C on O's site with added H near the interface of amorphous SiO2 on amorphous InGaZnO4 (1.7 Å into the amorphous InGaZnO4 from interface 1) was studied in HSE06 hybrid DFT (remark: one site in one model; one charge is only metastable; the passivant doesn't stay bonded at the defect; includes a wider rearrangement of the stack; its depth differs with its charge; this method missed its lab check), where its transition level above valence band of amorphous InGaZnO4 (+1/0) equals 2.69 eV.
Ga on the As site complexed with Ga on the As site in cubic GaAs (charge 0, spin 1, about Cs symmetry, nucleus: Ga with 3 As at 2.44 to 2.52 Å and 1 Ga at 2.56 Å, 2.56 Å from the atom with the most spin, mean of 2 alike) was studied in DD-PBE0 on HSE06 geometries (remark: the ground state is unsure), where its net spin on the atom (in its Voronoi cell) equals 0.029 electrons.